Simulation summary

DFT-HSE06 predicts that a neutral Cd antisite on the Te site (site 1 of 3) in orthorhombic CdHg$_{6}$SeTe$_{6}$ [Imm2] (28-atom cell, chemical potentials of the pure elements) (remark: doubtful: it includes the strain energy of another functional's geometry) has an E$_{f}$ of 2.11 eV.